{"compound": "tetragonal Ca₄MnSe₅", "space_group": "I4̄", "method": "r2SCAN+rVV10, for one domain at 0 K", "unsigned longitudinal piezoelectric modulus d in the c direction [pC/N]": 0.0}
{"compound": "cubic germanium dioxide (GeO₂)", "space_group": "I4̄3m", "method": "r2SCAN, for one domain at 0 K", "unsigned longitudinal piezoelectric modulus d in the c direction [pC/N]": 0.0}
{"compound": "rhombohedral Mg₃Ge₉B₃₆C", "space_group": "R3m", "method": "r2SCAN, for one domain at 0 K", "unsigned longitudinal piezoelectric modulus d in the c direction [pC/N]": 6.4}
{"compound": "rhombohedral CuAlP₂S₆", "space_group": "R3", "method": "r2SCAN+rVV10, for one domain at 0 K", "unsigned longitudinal piezoelectric modulus d in the c direction [pC/N]": 2.9}
{"compound": "MnZrO3", "space_group": "R3c", "method": "r2SCAN, for one domain at 0 K", "unsigned longitudinal piezoelectric modulus d in the c direction [pC/N]": 1.9}
{"compound": "orthorhombic Bi₂₄Sb₂O₄₁", "space_group": "P222", "method": "r2SCAN, for one domain at 0 K", "unsigned longitudinal piezoelectric modulus d in the c direction [pC/N]": 0.0}
{"compound": "orthorhombic Sc₂TiO₅", "space_group": "Amm2", "method": "r2SCAN, for one domain at 0 K", "unsigned longitudinal piezoelectric modulus d in the c direction [pC/N]": 0.4}
{"compound": "brownmillerite-type Sr₂Fe₂O₅", "space_group": "Ima2", "method": "r2SCAN+U, for one domain at 0 K", "unsigned longitudinal piezoelectric modulus d in the c direction [pC/N]": 3.5}